Computed values

low-density amorphous InGaZnO₄ (5.24 g/cm³), H atom (of a hydroxyl; nearest O at 0.970 and 2.48 Å; its O has Zn at 1.97 Å (which has 4 O), Zn at 2.17 Å (4 O), In at 2.20 Å (5 O)) at interstitial H (charge +1; as a hydroxyl; nearest metals Zn at 2.4 Å, In at 2.6 Å, Zn at 2.6 Å, Zn at 2.8 Å and In at 2.9 Å) by r2SCAN (remark: such values missed their lab check, which had only other elements; a learned potential made the glass) => quadrupole coupling C_Q of ²H 0.289 MHz, field-gradient asymmetry η 0.04